Computed values

Crystal, Space group, Functional, G [GPa], Elastic modulus [GPa]
Y3ZrTiSn3, P-6c2, DFT (r2SCAN), 53, 129